low-cristobalite SiO2 (101) facet terminated by single silanols at 4.9/nm², surface O atom (bonded to Si, and to Hf of the adsorbate; 0.3 Å below the adsorbate-free surface's top heavy atom) beside the adsorbed product of the step O-H* + HfCl4 → O-HfCl3* + HCl, at a coverage of 0.61/nm²
functional: r2SCAN ΔSCF on r2SCAN+rVV10 geometries
remark: its lab check passed, but had no case like this; the product may have lower forms
EB(O 1s) (adsorbate-free surface E_vac = 0, calibrated to one experimental line): 537.30 eV
O 1s CLS relative to the substrate component: -0.67 eV
O 1s core-level shift excluding final-state screening, relative to the same line of the substrate: -0.02 eV
final-state relaxation term in BE(O 1s) − BE(substrate O 1s): -0.65 eV